{"compound": "monoclinic Al7ScN8", "space_group": "#8", "system": "Sr_Al, ordered compound, not a random alloy, Wyckoff site 2a, 4 × N at d_avg = 1.91 Å", "method": "DD-RSH-CAM", "remark": "this charge state isn't settled", "Sr–N nearest-neighbour bond length for charge 0 [Å]": 2.29, "Δr(Sr) from the lattice site, q = 0 [Å]": 0.15, "Sr–N nearest-neighbour bond length for charge -1 [Å]": 2.30, "Δr(Sr) from the lattice site, q = -1 [Å]": 0.05}
{"compound": "monoclinic Al7GaN8", "space_group": "#8", "system": "Sr_Al, ordered compound, not a random alloy, Wyckoff site 2a, 4 × N at d_avg = 1.90 Å", "method": "DFT (r2SCAN)", "Sr–N nearest-neighbour bond length for charge 0 [Å]": 2.28, "Δr(Sr) from the lattice site, q = 0 [Å]": 0.17, "Sr–N nearest-neighbour bond length for charge -1 [Å]": 2.31, "Δr(Sr) from the lattice site, q = -1 [Å]": 0.01}